Calculated properties

r²SCAN+rVV10, from the elastic constants predicts that Sc5Sb2Se (Pnma) has a longitudinal sound velocity vl (polycrystalline average) of 5.26 km/s, a polycrystalline shear wave velocity vs of 2.94 km/s and a Debye temperature (TD) derived from the elastic tensor of 347 K.

r²SCAN, from the elastic constants predicts that Cu48AlSn15 (Fmm2) has a longitudinal sound velocity vl (polycrystalline average) of 4.55 km/s, a polycrystalline shear wave velocity vs of 2.28 km/s and a Debye temperature (TD) derived from the elastic tensor of 315 K.